First-principles data

monoclinic zirconium oxide (space group P21/c), H interstitial paired with a vacant O site, charge -2, spin 1/2, on the O site with 4 Zr at a mean 2.21 Å, about C1 symmetry, nucleus: Zr with 1 H at 2.07 Å and 6 O at 2.07 to 2.31 Å, 3.27 Å from the atom with the most spin by DD-PBE0 on HSE06 geometries (remark: hardly checked against measurements for such a metal; much of the isotropic part may be the PAW potential's error; the isotropic part is numerically unsure by about 3 MHz; the orbital term is left out, and may be large; the isotropic part lacks core polarization) → ⁹¹Zr isotropic hyperfine coupling constant 2.29 MHz
HfZrO4 (space group Pc), vacancy of O next to a vacancy of O, polar orthorhombic phase, Hf and Zr in alternate (001) planes, charge -1, spin 1/2, on the O site with 2 Hf and 2 Zr at a mean 2.19 Å and the O site with 2 Hf and 2 Zr at a mean 2.19 Å, about C1 symmetry, nucleus: Zr with 6 O at 2.09 to 2.33 Å, 3.44 Å from the atom with the most spin by r²SCAN on HSE06 geometries (remark: hardly checked against measurements for such a metal; this charge is never the stable one; much of the isotropic part may be the PAW potential's error; the isotropic part is numerically unsure by about 3 MHz; the orbital term is left out, and may be large; the isotropic part lacks core polarization; in a test radical the isotropic part was over 25% off the all-electron value) → ⁹¹Zr isotropic hyperfine coupling constant 14.1 MHz